crystal, case, functional, remark, "O-H bond length, charge state 0 [Å]", "ν̃_harm(O-H), charge state 0 [cm^-1]", "anharmonic O-H stretch wavenumber, charge state 0 [cm^-1]", "harmonic O–deuterium stretch wavenumber, q = 0 [cm^-1]", "anharmonic O-D LVM wavenumber, q = 0 [cm^-1]"
O dangling bond (backed by one Al and one H) with added H near the interface of amorphous Al2O3 on monolayer WSe2, "in the amorphous Al2O3, 0.8 Å away from interface 2", r²SCAN+rVV10, one site in one model; this method missed its lab check, 0.973, 3524, 3271, 2566, 2432